DFT (r2SCAN) gives CaCuTi(PO4)3 in R3c, rhombohedral a largest spin moment within a sphere of 1.08 μB, a mean spin splitting in the top 1 eV of filled states of 0.008 eV, a mean spin splitting in the bottom 1 eV of empty states of 0.004 eV and a best other order less best altermagnet of 27 meV per magnetic atom.
DFT (r2SCAN) gives Mg2Ir5ZnP2 in P4/mbm a mean Bader basin volume (Mg) of 5.3 Å³, a mean Bader basin volume (Ir) of 19.8 Å³, a mean Bader basin volume (Zn) of 11.1 Å³ and a mean Bader basin volume (P) of 11.9 Å³.
r2SCAN+U gives Rb3Ag2NpBr9 in P-3m1, trigonal a band centre from the valence band top (filled shells, Np 5f) of -2.23 eV, an electrons per atom (filled shells, Br 4p) of 5.5 and a band centre from the valence band top (filled shells, Br 4p) of -2.57 eV.
DFT (r2SCAN) predicts that Y3Rh2Ga3 in Cmcm, orthorhombic has a calculated band gap of 0.0 eV.
DFT (r2SCAN) gives NaAl(SO4)2 in C2/m, monoclinic a gap slope with pressure of 110 meV/GPa, a calculated gap slope with log volume of -4.13 eV, a calculated least direct gap slope with log volume of -4.86 eV and a hydrostatic bulk modulus of 37.6 GPa.
hybrid DFT (HSE06) gives PbTe2 in Pa-3 a calculated band gap of 0.7 eV.
DFT (r2SCAN) predicts that MgTa4Rh5 in P4/mmm, tetragonal has a bulk modulus of 205 GPa.
hybrid DFT (HSE06) gives Y6Cu8P8O3 in C222, orthorhombic a calculated band gap of 0.0 eV.
DFT (r2SCAN) predicts that Mn4ZnSnC2 in P-6m2, hexagonal has a plasma frequency of 3.04 eV, a rms Fermi velocity of 3.45 ×10⁵ m/s, a resistivity times mean free path of 22.0 ×10⁻¹⁶ Ω m², a lowest plasma frequency of 1.06 eV, a highest plasma frequency of 3.64 eV and a resistivity times mean free path along best axis of 15.7 ×10⁻¹⁶ Ω m².
r2SCAN+rVV10 gives Rb2TaOCl5 in I4mm, tetragonal an energy above hull of 23 meV/atom, a cohesive energy of 4.35 eV/atom, a density of 3.82 g/cm³ and a formation energy with spin-orbit coupling of -2.194 eV/atom.
hybrid DFT (HSE06) predicts that BaNiN3 in C2/m, monoclinic has a calculated band gap of 1.7 eV.
r2SCAN+U shifted to the HSE06 gap predicts that hexagonal Cs2NaFeF6 in R-3m has an onset of direct absorption at 1 per μm of 6.20 eV, a calculated onset above band gap of 0.99 eV, an onset of direct absorption at 10 per μm of 6.34 eV, a direct absorption at 589 nm of 0.00 per μm and an efficiency of an ideal solar cell 0.5 μm thick by direct absorption of 0.0 %.
DFT (r2SCAN) gives Zr3IrCu2Al3 in P-62m a plasma frequency of 2.93 eV, a rms Fermi velocity of 2.74 ×10⁵ m/s, a resistivity times mean free path of 17.4 ×10⁻¹⁶ Ω m², a lowest plasma frequency of 2.50 eV, a highest plasma frequency of 3.64 eV and a resistivity times mean free path along best axis of 12.6 ×10⁻¹⁶ Ω m².
DFT (r2SCAN) predicts that Hf8C4N in R-3m, rhombohedral has an electrons per atom (filled shells, Hf 5d) of 2.8, a band centre from the Fermi level (filled shells, Hf 5d) of -2.86 eV, an electrons per atom (filled shells, C 2p) of 3.3, a band centre from the Fermi level (filled shells, C 2p) of -3.70 eV, an electrons per atom (filled shells, N 2p) of 4.2 and a band centre from the Fermi level (filled shells, N 2p) of -4.84 eV.
DFT (r2SCAN) gives Sr2Rh2Zn3 in C2/m, monoclinic an absorption of a small sphere in water (400 to 700 nm) of 24 μm²/μm³ and an absorption of a small sphere in water (700 to 1350 nm) of 7.1 μm²/μm³.
DFT (r2SCAN) gives Heusler Rh2MnSn in Fm-3m a plasma frequency of 4.84 eV, a rms Fermi velocity of 6.87 ×10⁵ m/s, a resistivity times mean free path of 15.6 ×10⁻¹⁶ Ω m² and a spin polarisation of current of 86 %.